{"compound": "the gas-phase dissociative ionization e⁻ + MgF(NH2) → Mg(NH2) + F⁺ + 2 e⁻", "method": "ωB97M-V//ωB97X-D3(BJ)", "remark": "not checked against measurements", "thermodynamic energy threshold E_thr at 0 K [eV]": 23.56}
{"compound": "Co/Si-terminated CoSi(100) with adsorbed CH3CH(CH3)NCCHNC(CH3)CH3", "method": "detailed balance with unit sticking on optB88-vdW//rev-vdW-DF2", "remark": "the same calculation in rev-vdW-DF2 missed its lab check on binding energies", "log10(k_d/s⁻¹) for desorption at 200 °C": -15.5, "log10(k_d/s⁻¹) for desorption at 300 °C": -9.0, "log10(k_d/s⁻¹) for desorption at 400 °C": -4.5}
{"compound": "lone copper adatom at a B step on Cu(111) whose edge has cobalt in every second site", "method": "r2SCAN+rVV10", "remark": "this method missed its lab check on barriers; the added element's arrangement is assumed", "terrace migration energy for hopping, upper terrace [eV]": 0.067, "diffusion barrier for hopping along the lower step edge [eV]": 0.405, "downhill hopping barrier across the step, from the upper edge [eV]": 0.474, "ES barrier for descent by hopping, E_saddle(step) − E_saddle(terrace) [eV]": 0.360, "E_a for step descent by exchange (initial state at the upper step edge) [eV]": 0.080, "step-edge (Ehrlich–Schwoebel) barrier for interlayer exchange, descent saddle minus terrace saddle [eV]": -0.034}
{"compound": "diamond cubic Si", "space_group": "Fd-3m", "system": "Zn on Si's site next to interstitial Li, net spin 1 μB at charge 0 and 0 μB at charge -1", "method": "HISS", "remark": "the carrier changes its orbital on the way; such barriers missed their lab check, and real ones can be far lower", "Marcus electron-capture barrier, q = 0 [eV]": 1.04, "Marcus barrier height for hole trapping at the defect with charge -1 [eV]": 0.05}
{"compound": "Al2Lu", "space_group": "Fd-3m, cubic", "system": "Lu_Al–V_Al defect complex", "method": "PBEsol + transition-state theory with r2SCAN vibrations", "remark": "the same calculation in r2SCAN missed its lab check on diffusion in compounds", "log10 D_d (D_d in cm²/s, diffusivity of the defect itself, T = 300 °C)": -12.3}
{"compound": "Al3Sc", "system": "(2 4 3) surface, L12 structure, unreconstructed, vicinal to (111), second lowest-energy edge termination in PBEsol at midway chemical potentials, whose least coordinated atom is Al with 6 neighbours, with 0.33 fewer Sc atoms per period than the crystal and its terraces would have", "method": "DFT-PBEsol", "remark": "not checked against measurements", "vacuum work function [eV]": 4.4}
{"compound": "SF6 adsorbed on bare NiAl(110)", "system": "coverage 1.08 per nm², reacted: split into SF3 (on Ni) and 3 × F (on Al), 3 S-F bonds opened", "method": "r2SCAN+rVV10", "remark": "this method missed its lab check; other products may be lower", "E_ads for reactive adsorption from the gas phase (negative if exothermic) [eV]": -4.29}
{"compound": "added chlorine atom in amorphous WN", "system": "in one cell, at the most stable site, with nearby atoms W 2.40, W 2.40, N 2.52, N 2.68, W 3.05 Å away, without zero-point energy", "method": "PBEsol on rescaled r2SCAN geometries", "remark": "not checked against measurements; the glass itself settled at a site, which makes this unsure; a most stable site has a host atom moved to another place, and a lower one may have been missed; a learned potential made the glass", "incorporation energy per atom at the most stable site (Cl2 gas reference) [eV]": -0.08}
{"compound": "hydroxylated (111)-oriented slab of bixbyite In2O3 with 3.4 bridged OH groups per nm²", "system": "C atom (in C2H5S; bonded to 2 H, C and S) of reacted EtSH (split into C2H5S (on In) and H (on O)), coverage 0.56 per nm²", "method": "HSE06 ΔSCF on r2SCAN+rVV10 geometries", "remark": "its lab check passed, but had no case like this; other products may be lower", "C 1s XPS peak position on a binding-energy scale zeroed at the adsorbate-free surface's vacuum level and calibrated with one measured line [eV]": 289.57}
{"compound": "a free-standing (001) film of 8 cation layers cut from polar orthorhombic (Pca21) HfO2", "system": "polar axis c, in-plane lattice relaxed, with areas as cut, bare, faces named by its polarization as cut", "method": "PBEsol on r2SCAN+rVV10 geometries", "remark": "not checked against measurements; the film left that phase as it relaxed, and what it became depends on the search", "slab energy in excess of the bulk crystal divided by the total area of both surfaces [J m⁻²]": 1.285, "ΔE vs. bulk monoclinic (P21/c) [meV per cation]": 322.7, "electron potential energy in vacuum outside the positive polar surface minus that outside the negative one [eV]": 0.00}
{"compound": "bare amorphous InGaZnO4", "system": "Cl atom (bonded to Ga of the surface) of reacted Si2Cl6 (split into Cl5Si2 (on O and Zn) and Cl (on Ga)), coverage 0.86 per nm²", "method": "r2SCAN on r2SCAN+rVV10 geometries", "remark": "one small patch, and a learned potential made the glass; other products may be lower", "ground-state Bader charge of Cl [e]": -0.58, "q_Bader(Cl) with the core hole (hole charge included) [e]": 0.12, "change in adsorbate Bader electron population from the ground state to the core-hole state (overestimates electron transfer)": 0.26}
{"compound": "amorphous phase of In-Ga-Zn-O with 1:2:1 cation stoichiometry", "system": "O atom (bonded to 3 In; 2.90 Å from the defect) at an O vacancy holding two H (charge +2; as one H on metal and a hydroxyl; the missing O was bonded to 1 In, 2 Ga and 1 Zn; nearest metals Ga at 1.7 Å, Ga at 2.2 Å, In at 2.4 Å, Zn at 2.5 Å and Zn at 3.6 Å)", "method": "DFT (r2SCAN)", "remark": "not checked against measurements; a learned potential made the glass; without the cell's charged background, about 0.2 eV higher per unit of positive charge; with the core hole its sign may differ", "initial-state O 1s core-level shift (CLS) from the mean O binding energy in the defect-free film [eV]": -0.38, "O 1s binding energy shift in the initial-state approximation, relative to the same atom without the defect [eV]": -0.25}
{"compound": "hydroxylated (101) surface of α-cristobalite SiO2, 4.9 OH nm⁻², all single silanols", "system": "reaction O-AlMe2* + H2O + H2O → O-AlMe(OH)* + CH4 + H2O (co-reactant's ligand exchange; following O-H* + AlMe3 → O-AlMe2* + CH4; the grafted Al is bonded to one O and one OH of the surface), 1.63 nm² cell", "method": "RPBE//r2SCAN+rVV10", "remark": "not checked against measurements", "E(separated products) − E(separated reactants) [eV]": -1.55, "E_rxn at the most stable site found (separated products vs. separated reactants) [eV]": -1.82, "E_rxn with the gaseous product still adsorbed, relative to the separated reactants [eV]": -1.54, "total desorption energy of the two gaseous products [eV]": -0.02}
{"compound": "CoSi2", "space_group": "Fm-3m, cubic", "system": "silicon vacancy", "method": "PBEsol + dilute-defect thermodynamics with r2SCAN vibrations", "remark": "the same calculation in r2SCAN missed its lab check on diffusion in compounds; the vibrations may not be converged with the k-points", "log10 c_eq (per lattice site) at 400 °C, stoichiometric composition": -18.5, "lg c_d at thermal equilibrium, 400 °C, +0.2 at.% Co off stoichiometry, c_d per lattice site": -16.7, "lg c_d at thermal equilibrium, 400 °C, +0.2 at.% Si off stoichiometry, c_d per lattice site": -19.7}
{"compound": "alpha-Al2O3", "system": "indium replacing aluminum, charge +1, spin 1/2, about C1 symmetry, nucleus: Al with 6 O at 1.82 to 1.96 Å, 1.95 Å from the atom with the most spin", "method": "hybrid DFT (HSE06)", "remark": "the isotropic part lacks core polarization", "principal ²⁷Al hyperfine coupling of smallest magnitude [MHz]": -9.23, "principal ²⁷Al hyperfine coupling of second-largest magnitude [MHz]": -11.3, "largest-magnitude principal value of the ²⁷Al hyperfine tensor [MHz]": -11.5}
{"compound": "zincblende GaP", "system": "hydrogen at an interstitial site, charge 0, spin 1/2, about C3v symmetry, nucleus: P with 1 H at 1.50 Å and 4 Ga at 2.38 to 2.63 Å, 2.63 Å from the atom with the most spin", "method": "hybrid DFT (HSE06)", "remark": "this charge is never the stable one; the isotropic part lacks core polarization", "³¹P HFC A_xx (principal value of smallest magnitude) [MHz]": 103, "³¹P A-tensor principal component of second-largest magnitude [MHz]": 152, "largest-magnitude principal value of the ³¹P hyperfine tensor [MHz]": 152}
{"compound": "Hf/N-terminated HfN(100) with adsorbed HfNCl3", "method": "rev-vdW-DF2", "remark": "this method missed its lab check", "formation energy w.r.t. Hf(s) + HCl(g) + NH3(g) + H2(g) [eV]": -8.29}
{"compound": "Si2ON2", "space_group": "Cmc21, orthorhombic", "system": "niobium replacing silicon", "method": "r2SCAN with HSE06 band edges", "remark": "a charge may not be stable; the carriers may be the host's own; this method missed its lab check", "q_min (lowest stable charge state) [e]": -3}
{"compound": "C", "space_group": "Fd-3m, cubic", "system": "substitutional aluminum, charge +1, spin 1, about C3v symmetry, nucleus: Al with 4 C at 1.76 to 1.81 Å, part of the defect, 1.81 Å from the atom with the most spin", "method": "PBEsol on HSE06 geometries", "remark": "probably depends on the cell's size; the isotropic part lacks core polarization", "²⁷Al Fermi contact coupling A_iso [MHz]": -10.3, "b(²⁷Al) = (A_∥ − A_iso)/2 [MHz]": -8.34}
{"compound": "•Si≡N3 defect near the interface of Si3N4 on polar-face Al0.25Ga0.75N", "system": "5.1 Å into the amorphous Si3N4 from interface 2, the N face, (000-1), of Al0.25Ga0.75N against Si3N4, total charge 0, reaction: Si• + HF → Si-F + H", "method": "RPBE", "remark": "one path at one site in one model; the start was held apart, and is no minimum; the path dips below its start; not checked against measurements", "energy of the initial state with respect to the neutral dangling bond plus free HF [eV]": 0.39}
{"compound": "Mo3Si", "space_group": "Pm-3n", "system": "W on Mo's site", "method": "LAK + defect scattering theory", "remark": "not checked against measurements; spin-orbit coupling would change it", "Δρ_0/c in the dilute limit [μΩ cm per at.%]": 0.168}
{"compound": "polar orthorhombic (Pca21) ZrO2 with Gd on 18.8% of the cation sites and compensating vacancies on 4.69% of the O sites", "system": "stress-free, one quasi-random Zr26Gd6O61 cell, single domain, axis 1 the long one and 3 along the polarization as counted from fluorite", "method": "DFT (LDA)", "remark": "not checked against measurements; the polar phase is strongly distorted; a more distorted form of the stress-free polar phase is lower; linear only in small strains; functionals disagree widely", "piezoelectric modulus e33 [C/m2]": 0.09}
{"compound": "single Au atom adsorbed on Ag(111)", "method": "transition-state theory on r2SCAN+rVV10", "remark": "this method missed its lab check on barriers", "site-to-site jump frequency per path along the easiest direction at 25 °C [s⁻¹]": 5.3e+10}
{"compound": "AlH(CH3)2Cl + TiCl3 → Al(CH3)2Cl + TiHCl3 reaction with all species adsorbed on Al-terminated Al3Ti(110)", "method": "RPBE//rev-vdW-DF2", "remark": "further bonds break past the saddle", "E_a relative to separately adsorbed reactants [eV]": 0.70}